With r2SCAN, we obtain for Ta3 Ti1 in P4/nmm a volume of 18 Å³/atom.

Calculations on γ2′-AuCd with PBEsol+D3(BJ) yield a formation energy per atom of -0.2 eV/atom. Experimentally, AuCd (phase not stated) has a formation enthalpy of -9.28 kcal/mol (298.15 K).

Calculations on N2 O2 Pt1 in R-3m (+1.5% biaxial strain in the (0001) plane) with MACE-MPA-0+D3(BJ) (machine-learned potential) yield an elastic strain energy of 4.999 meV per atom and a direction-averaged in-plane stress σip (positive for tension) of 3.462 GPa.

With LAK, we obtain for Mo3 N2 W1 in Pmm2 (remark: doubtful: it includes the strain energy of another functional's geometry) a formation energy per atom of -0.3 eV/atom.

With PBEsol, we obtain for Mg2CuInS4 in I-42m a bulk modulus of 66 GPa.

With MACE-MPA-0 (machine-learned potential), we obtain for Nb1 S4 Sc1 in C2/m a volume of 25 Å³/atom.

Calculations on C3 Ge2 Si3 in P3m1 (+4.5% shear strain between [11-20] and [1-100]) with PBEsol yield a wavenumber of the lowest-lying optical phonon at the Brillouin zone centre (negative if imaginary) of 41.65 cm⁻¹.

Calculations on L12 PtNi3 in Pm-3m (+2% biaxial strain in the (110) plane) with HSEsol (remark: doubtful: the cells may be in different spin or electronic states, so their differences needn't come from the stated change; without LO-TO splitting) yield a highest-frequency Γ mode without LO–TO splitting of 277 cm⁻¹.

With r2SCAN, we obtain for Ag1 Cu2 P1 S4 in Pmn21 (+2.4% uniaxial strain along [010], other dimensions held) a static relative permittivity of 10.

With HSE06, we obtain for Ni3Si in Pm-3m (+2% uniaxial strain along [110], other dimensions held) a wavenumber of the lowest-lying optical phonon at the Brillouin zone centre (negative if imaginary) of 182.3 cm⁻¹.

Calculations on Ac1 F6 Ga1 in R-3m (at 12 GPa) with r2SCAN (remark: without LO-TO splitting) yield a highest-frequency Γ mode without LO–TO splitting of 648 cm⁻¹.

With r2SCAN+rVV10, we obtain for VSnTaS6 in P3m1 a density of 4.984 g/cm^3, a mean nearest-neighbour (NN) spacing of 2.467 angstrom, a lattice parameter along the a axis of 3.451 angstrom, a lattice constant c of 17.54 angstrom and an avg. NN distance at the V site (6 neighbors) of 2.404 angstrom.

With BEEF-vdW, we obtain for Nb4 Pt1 in Fmmm a density of electronic states g(E) within roughly 0.4 eV on either side of the Fermi level of 1.079 states/eV per atom.

Calculations on Ba4 Cd4 Ge3 Si1 in I4mm with MS0 (remark: doubtful: it includes the strain energy of another functional's geometry) yield a formation energy per atom of -0.4 eV/atom.

Calculations on B2 N1 P1 in P3m1 (+3% biaxial strain in the (10-10) plane, other dimensions held) with PET-OMAD-S (machine-learned potential) (remark: without LO-TO splitting) yield a highest-frequency Γ mode without LO–TO splitting of 875 cm⁻¹.

With PBEsol, we obtain for Mg2Cd2SSe3 in P3m1 (-1% biaxial strain in the (11-20) plane) a volume of 26 Å³/atom.